First-principles data

According to PBEsol, the (110) surface of In2GeSTe2 (I4mm) (11.8 Å film) has a WF of 4.23 eV.
According to PBEsol, a (100)-oriented Mg<sub>2</sub>O<sub>3</sub>Sr surface (Immm, #71) (10.0 Å slab) has an electron affinity of 2.09 eV.
According to PBEsol, Gd substituting for In (4-fold site) in InTe (I4/mcm) (1 in 16) has a substitutional energy of -2.10 eV.
According to r2SCAN, the (11-20) surface of Sc2HfIr2 (P-3m1) (4.5 Å film) has a surface energy γ of 1.71 J m-2.
According to PBEsol, a (110)-oriented CoCu<sub>2</sub>RuTi<sub>4</sub> surface (P4mm, #99) (10.8 Å slab) has a surface energy γ of 2.05 J m-2.
At the r2SCAN+D3(BJ)-ATM level, Hf replacing Zr (HfZr) in CuPd<sub>9</sub>Zr<sub>2</sub> (P4/mmm, #123) (substitution level 1/4) shows a N(E) within ~0.4 eV of E<sub>F</sub> of 0.585 states/eV per atom.
According to AM05, Si replacing Ag (SiAg) in L12 AgPt<sub>3</sub> (Pm-3m, #221) (substitution level 1/8) has a N(E) within ~0.4 eV of E<sub>F</sub> of 0.874 states/eV per atom.
At the PET-OMat-S (machine-learned potential) level, a (100)-oriented AlCuLaSi<sub>2</sub> surface (I-4m2, #119) (4.1 Å slab) shows a surface energy γ of 1.05 J m-2.
At the PBEsol level, a neutral Si-on-Ni antisite in ScNi2Si (P63/mmc) (32-atom cell) shows a N(E) within ~0.4 eV of E<sub>F</sub> of 0.463 states/eV per atom.
According to HSE06, AuCu3-type Tl<sub>3</sub>Yb has a N(E) within ~0.2 eV of E<sub>F</sub> of 0.444 states/eV per atom and an average electron speed at the Fermi level of 11.24 10⁵ m/s.
At the PBEsol level, the neutral Ag self-interstitial (Ag<sub>i</sub>) in AgY<sub>4</sub> (I4/mmm, #139) (silver-rich, 25 atoms/cell) shows a formation energy E<sub>f</sub> of 0.64 eV.
According to mBEEF, neutral interstitial Ar (Ar<sub>i</sub>) in Mg<sub>15</sub>Sb (P-6m2, #187) (antimony-rich, 48 atoms/cell) has a formation energy E<sub>f</sub> of 4.85 eV.
According to rev-vdW-DF2, neutral Sc on the Sn site (ScSn) in PtRuScSn (I-4m2, #119) (32-atom supercell, referenced to the pure elements) (remark: doubtful: it includes the strain energy of another functional's geometry) has a formation energy E<sub>f</sub> of -1.38 eV.
At the PET-OMAD-S (machine-learned potential) level, AuCuIr<sub>4</sub>Zn<sub>6</sub> (C2/m, #12) shows a polycrystalline shear modulus in the Voigt-Reuss-Hill approximation of 68.44 GPa, a Young's modulus (Voigt–Reuss–Hill average) of 183.4 GPa, a frequency of the highest optical mode at Γ in the computed cell of 252.5 1/cm, an Ir<sub>2</sub>AuZn<sub>3</sub>–Ir<sub>2</sub>CuZn<sub>3</sub> mixing energy (Cmmm endmembers as reference) of 4.535 meV atom⁻¹, a Poisson's ratio (Voigt–Reuss–Hill average) of 0.340 and a polycrystalline longitudinal sound velocity of 4.400 km s⁻¹.
According to r2SCANh, F<sub>5</sub>NiRb<sub>2</sub> (P4/mmm, #123) has a theoretical width of the largest electronic gap close to E<sub>F</sub> of 1.908 eV, a theoretical E<sub>gap</sub> (HOMO-LUMO) of 1.908 eV and a largest atomic spin magnetic moment of 0.944 μB.
At the PBEsol level, PdTi<sub>2</sub>Zn (I4/mmm, #139) shows a mean atomic volume of 14.8 Å^3/atom.